Calculations on gaseous SnH2(NHMe2) (name: (dimethylamine)dihydridotin) with ωB97X-D3(BJ) yield a Hirshfeld charge on the Sn atom of 0.03 e, a Hirshfeld charge on each lone H on the central Sn of -0.16 e and a Hirshfeld charge on the dimethylamine ligand of 0.29 e. Calculations on gaseous SnF4(NHMe2)⁺ (doublet, in loosely held pieces, cation of: (dimethylamine)tetrafluorotin) with ωB97X-D3(BJ) yield a Hirshfeld charge on the Sn atom of 1.02 e, a least positive Hirshfeld charge on one F atom of -0.24 e, a most positive Hirshfeld charge on one F atom of -0.22 e, a Hirshfeld spin population on the Sn atom of 0.00 and a Hirshfeld spin population on each F atom of 0.00. Calculations on gaseous Sn(allyl)Cl3⁺ (doublet, rearranged, cation of: (allyl)trichlorotin) with ωB97X-D3(BJ) yield a Hirshfeld charge on the Sn atom of 0.65 e, a Hirshfeld charge on each Cl atom of -0.05 e, a Hirshfeld spin population on the Sn atom of 0.09 and a Hirshfeld spin population on each Cl atom of 0.04. Calculations on gaseous SnMe3(iPr) (name: isopropyltrimethyltin) with ωB97X-D3(BJ) yield a Hirshfeld charge on the Sn atom of 0.50 e, a Hirshfeld charge on each methyl ligand of -0.13 e and a Hirshfeld charge on the isopropyl ligand of -0.11 e. Calculations on gaseous SnF(OH)2⁺ (singlet, cation of: fluorodihydroxotin) with ωB97X-D3(BJ) yield a Hirshfeld charge on the Sn atom of 1.22 e, a Hirshfeld charge on the F atom of -0.19 e and a Hirshfeld charge on each hydroxo ligand of -0.02 e. With ωB97X-D3(BJ), we obtain for gaseous Sn(SMe)4⁻ (doublet, anion of: tetrakis(methanethiolato)tin) a Hirshfeld charge on the Sn atom of 0.24 e, a least positive Hirshfeld charge on one methanethiolato ligand of -0.33 e, a most positive Hirshfeld charge on one methanethiolato ligand of -0.29 e, a Hirshfeld spin population on the Sn atom of 0.37, a lowest Hirshfeld spin population on one methanethiolato ligand of 0.04 and a highest Hirshfeld spin population on one methanethiolato ligand of 0.28. With ωB97X-D3(BJ), we obtain for gaseous SnH3(SiMe3) (name: trihydrido(trimethylsilyl)tin) a Hirshfeld charge on the Sn atom of 0.23 e, a Hirshfeld charge on each lone H on the central Sn of -0.10 e and a Hirshfeld charge on the trimethylsilyl ligand of 0.07 e. With ωB97X-D3(BJ), we obtain for gaseous SnH2(C2H4)⁺ (doublet, cation of: (ethylene)dihydridotin) a Hirshfeld charge on the Sn atom of 0.64 e, a Hirshfeld charge on each lone H on the central Sn of -0.01 e, a Hirshfeld charge on the ethylene ligand of 0.39 e, a Hirshfeld spin population on the Sn atom of 0.70, a Hirshfeld spin population on each lone H on the central Sn of 0.08 and a Hirshfeld spin population on the ethylene ligand of 0.14. Calculations on gaseous SnMe3Ph (name: trimethyl(phenyl)tin) with ωB97X-D3(BJ) yield a Hirshfeld charge on the Sn atom of 0.51 e, a Hirshfeld charge on each methyl ligand of -0.12 e and a Hirshfeld charge on the phenyl ligand of -0.14 e. With ωB97X-D3(BJ), we obtain for gaseous SnHMe2⁺ (singlet, cation of: hydridodimethyltin) a Hirshfeld charge on the Sn atom of 0.89 e, a Hirshfeld charge on the lone H on the central Sn of -0.02 e and a Hirshfeld charge on each methyl ligand of 0.07 e. Calculations on gaseous SnCl3(NiPr2)⁻ (doublet, anion of: trichloro(diisopropylamido)tin) with ωB97X-D3(BJ) yield a Hirshfeld charge on the Sn atom of 0.40 e, a least positive Hirshfeld charge on one Cl atom of -0.37 e, a most positive Hirshfeld charge on one Cl atom of -0.31 e, a Hirshfeld charge on the diisopropylamido ligand of -0.36 e, a Hirshfeld spin population on the Sn atom of 0.45 and a lowest Hirshfeld spin population on one Cl atom of 0.07. With ωB97X-D3(BJ), we obtain for gaseous Sn(NEtMe)2 (name: bis(ethylmethylamido)tin) a Hirshfeld charge on the Sn atom of 0.34 e and a Hirshfeld charge on each ethylmethylamido ligand of -0.17 e. With ωB97X-D3(BJ), we obtain for gaseous SnMe2(NH2)⁺ (singlet, cation of: amidodimethyltin) a Hirshfeld charge on the Sn atom of 0.86 e, a Hirshfeld charge on each methyl ligand of 0.07 e and a Hirshfeld charge on the amido ligand of 0.00 e. Calculations on gaseous SnH2(OMe2) (name: (dimethyl ether)dihydridotin) with ωB97X-D3(BJ) yield a Hirshfeld charge on the Sn atom of 0.11 e, a Hirshfeld charge on each lone H on the central Sn of -0.15 e and a Hirshfeld charge on the dimethyl ether ligand of 0.19 e. With ωB97X-D3(BJ), we obtain for gaseous Sn(vinyl)3⁺ (singlet, cation of: trivinyltin) a Hirshfeld charge on the Sn atom of 0.77 e and a Hirshfeld charge on each vinyl ligand of 0.08 e. With ωB97X-D3(BJ), we obtain for gaseous SnH3I (name: trihydridoiodotin) a Hirshfeld charge on the Sn atom of 0.37 e, a Hirshfeld charge on each H atom of -0.07 e and a Hirshfeld charge on the I atom of -0.15 e. Calculations on gaseous SnCl4(py) (name: tetrachloro(pyridine)tin) with ωB97X-D3(BJ) yield a Hirshfeld charge on the Sn atom of 0.52 e, a least positive Hirshfeld charge on one Cl atom of -0.23 e, a most positive Hirshfeld charge on one Cl atom of -0.19 e and a Hirshfeld charge on the pyridine ligand of 0.27 e. Calculations on gaseous Sn(OtBu)4 (name: tetrakis(tert-butoxo)tin) with ωB97X-D3(BJ) yield a Hirshfeld charge on the Sn atom of 0.73 e and a Hirshfeld charge on each tert-butoxo ligand of -0.18 e. With ωB97X-D3(BJ), we obtain for gaseous SnCl4(NHMe2)⁻ (doublet, anion of: tetrachloro(dimethylamine)tin) a Hirshfeld charge on the Sn atom of 0.35 e, a least positive Hirshfeld charge on one Cl atom of -0.39 e, a most positive Hirshfeld charge on one Cl atom of -0.30 e, a Hirshfeld charge on the dimethylamine ligand of 0.05 e, a Hirshfeld spin population on the Sn atom of 0.40 and a lowest Hirshfeld spin population on one Cl atom of 0.04. With ωB97X-D3(BJ), we obtain for gaseous Sn(OMe)⁻ (triplet, anion of: methoxotin) a Hirshfeld charge on the Sn atom of -0.52 e, a Hirshfeld charge on the methoxo ligand of -0.48 e, a Hirshfeld spin population on the Sn atom of 1.85 and a Hirshfeld spin population on the methoxo ligand of 0.15. Calculations on gaseous SnH2(iPr)⁺ (singlet, cation of: dihydrido(isopropyl)tin) with ωB97X-D3(BJ) yield a Hirshfeld charge on the Sn atom of 0.84 e, a Hirshfeld charge on each lone H on the central Sn of -0.02 e and a Hirshfeld charge on the isopropyl ligand of 0.19 e. With ωB97X-D3(BJ), we obtain for gaseous SnMe(OH)⁺ (doublet, cation of: hydroxo(methyl)tin) a Hirshfeld charge on the Sn atom of 0.91 e, a Hirshfeld charge on the methyl ligand of 0.20 e, a Hirshfeld charge on the hydroxo ligand of -0.10 e, a Hirshfeld spin population on the Sn atom of 0.50, a Hirshfeld spin population on the methyl ligand of 0.40 and a Hirshfeld spin population on the hydroxo ligand of 0.11. Calculations on gaseous SnH(SiH3) (name: hydrido(silyl)tin) with ωB97X-D3(BJ) yield a Hirshfeld charge on the Sn atom of 0.23 e, a Hirshfeld charge on the lone H on the central Sn of -0.12 e and a Hirshfeld charge on the silyl ligand of -0.11 e. With ωB97X-D3(BJ), we obtain for gaseous SnFCl⁺ (doublet, cation of: chlorofluorotin) a Hirshfeld charge on the Sn atom of 1.09 e, a Hirshfeld charge on the F atom of -0.18 e, a Hirshfeld charge on the Cl atom of 0.09 e, a Hirshfeld spin population on the Sn atom of 0.55, a Hirshfeld spin population on the F atom of 0.15 and a Hirshfeld spin population on the Cl atom of 0.30.